Computed values

Crystal  Symmetry  Case  Method  Remark  Result
m-ZrO₂  -  substitutional gallium on the zirconium site (Ga_Zr), net spin 1 μB at charge 0 and 0 μB at charge -1  DD-r2SCAN  the same atoms are lower as another defect; the host also self-traps holes; such values missed their lab check  vertical optical transition energy for hole ionization at q = 0 2.73 eV
MgO  Fm-3m  interstitial O, net spin 0 μB at charge 0 and 1 μB at charge -1  HISS  a lower electronic state was found; one charge is never the lowest (negative U); such values missed their lab check  vertical defect-to-conduction-band transition energy, initial charge -1 5.41 eV; vertical PL energy, valence band hole captured by the defect at q = -1 2.40 eV
4H-SiC  -  substitutional phosphorus on the silicon site next to substitutional phosphorus on the carbon site (P_Si–P_C), on the hexagonal site of C and the quasi-cubic site of Si, net spin 0 μB at charge +2 and 1 μB at charge +1  HISS  one charge is never the lowest (negative U); the pair isn't bound at some charges; such values missed their lab check  vertical defect-to-conduction-band transition energy, initial charge +1 1.65 eV; vertical PL energy, valence band hole captured by the defect at q = +1 2.03 eV
monoclinic Ga₂O₃  -  substitutional selenium on the oxygen site (Se_O), on the O site with 4 Ga neighbours at a mean 2.01 Å, net spin 1 μB at charge +5 and 0 μB at charge +4  HSE06  it has rearranged away from the named sites; one charge is never the lowest (negative U); an unsure charge correction; the host also self-traps holes; such energies were too low in their lab check  vertical optical transition energy for hole ionization at q = +5 2.03 eV
beta-Si₃N₄  -  substitutional phosphorus on the silicon site next to substitutional germanium on the silicon site (P_Si–Ge_Si), net spin 1 μB at charge -2 and 0 μB at charge -3  r2SCAN  it has rearranged away from the named sites; one charge is never the lowest (negative U); the pair isn't bound at some charges; such energies were too low in their lab check  vertical defect-to-conduction-band transition energy, initial charge -3 2.24 eV; vertical PL energy, valence band hole captured by the defect at q = -3 2.75 eV
low quartz (SiO₂)  -  oxygen-site vacancy next to substitutional carbon on the oxygen site (V_O–C_O), net spin 1 μB at charge -1 and 0 μB at charge -2  HSE06  such energies were too low in their lab check  vertical defect-to-conduction-band transition energy, initial charge -2 3.12 eV; vertical PL energy, valence band hole captured by the defect at q = -2 4.70 eV; vertical optical transition energy for hole ionization at q = -1 7.80 eV
sapphire (Al₂O₃)  -  oxygen-site vacancy next to substitutional yttrium on the aluminum site (V_O–Y_Al), net spin 0 μB at charge 0 and 1 μB at charge -1  r2SCAN  such energies were too low in their lab check  vertical defect-to-conduction-band transition energy, initial charge -1 2.31 eV; vertical PL energy, valence band hole captured by the defect at q = -1 4.84 eV
baddeleyite-type HfO₂  -  fluorine at an interstitial site next to substitutional calcium on the hafnium site (Fᵢ–Ca_Hf), net spin 1 μB at charge -2 and 0 μB at charge -3, in a metastable form at charge -3  r2SCAN  one charge is never the lowest (negative U); the host also self-traps holes; such energies were too low in their lab check  vertical optical transition energy for hole ionization at q = -2 3.27 eV
ZrHfO₄  Pc  zirconium–oxygen divacancy (V_Zr–V_O), on the O site with 1 Hf + 2 Zr neighbours at a mean 2.11 Å, net spin 1 μB at charge +1 and 0 μB at charge 0, in a metastable form at charge +1  HSE06  the host also self-traps holes; such energies were too low in their lab check  vertical optical transition energy for hole ionization at q = +1 2.37 eV
bixbyite In₂O₃  Ia3̄  substitutional tellurium on the oxygen site (Te_O), net spin 0 μB at charge +2 and 1 μB at charge +1  HSE06  one charge is never the lowest (negative U); such energies were too low in their lab check  vertical defect-to-conduction-band transition energy, initial charge +1 1.51 eV
wurtzite ZnO  -  substitutional ruthenium on the zinc site (Ru_Zn), net spin 5 μB at charge +1 and 4 μB at charge 0  HSE06  such energies were too low in their lab check  vertical defect-to-conduction-band transition energy, initial charge 0 1.19 eV; vertical PL energy, valence band hole captured by the defect at q = 0 1.36 eV
rutile TiO₂  P4₂/mnm  substitutional vanadium on the titanium site, net spin 1 μB at charge 0 and 2 μB at charge -1  HSE06  depends on the cell's size; such energies were too low in their lab check  vertical defect-to-conduction-band transition energy, initial charge -1 2.27 eV
sinoite (Si₂N₂O)  -  substitutional titanium on the silicon site (Ti_Si), net spin 1 μB at charge -1 and 2 μB at charge -2  DD-r2SCAN  one charge is never the lowest (negative U); such values missed their lab check  vertical defect-to-conduction-band transition energy, initial charge -2 1.76 eV; vertical PL energy, valence band hole captured by the defect at q = -2 6.28 eV
A-La₂O₃  -  substitutional cobalt on the lanthanum site (Co_La), net spin 2 μB at charge -2 and 1 μB at charge -3  HISS  it has rearranged away from the named sites; a lower electronic state was found; such values missed their lab check  vertical defect-to-conduction-band transition energy, initial charge -3 1.43 eV
alpha-quartz GeO₂  P3₁21  substitutional fluorine on the oxygen site (F_O), net spin 0 μB at charge +1 and 1 μB at charge 0  HSE06  one charge is never the lowest (negative U); such energies were too low in their lab check  vertical defect-to-conduction-band transition energy, initial charge 0 3.29 eV; vertical PL energy, valence band hole captured by the defect at q = 0 2.29 eV
diamond-cubic Ge  Fd3̄m  substitutional sulfur atom next to a substitutional bismuth atom (S_Ge–Bi_Ge), net spin 0 μB at charge +1 and 1 μB at charge 0  DD-r2SCAN  it has rearranged away from the named sites; one charge is never the lowest (negative U); such values missed their lab check  vertical defect-to-conduction-band transition energy, initial charge 0 0.38 eV; vertical PL energy, valence band hole captured by the defect at q = 0 0.33 eV
zinc-blende GaAs  -  arsenic-site vacancy next to substitutional silicon on the arsenic site (V_As–Si_As), net spin 0 μB at charge 0 and 1 μB at charge -1  DD-r2SCAN  one charge is never the lowest (negative U); such values missed their lab check  vertical defect-to-conduction-band transition energy, initial charge -1 0.67 eV; vertical PL energy, valence band hole captured by the defect at q = -1 0.67 eV
wurtzite AlN  P6₃mc  substitutional oxygen on the nitrogen site (O_N), net spin 0 μB at charge +1 and 1 μB at charge 0  DD-r2SCAN  one charge is never the lowest (negative U); such values missed their lab check  vertical defect-to-conduction-band transition energy, initial charge 0 2.53 eV; vertical PL energy, valence band hole captured by the defect at q = 0 4.12 eV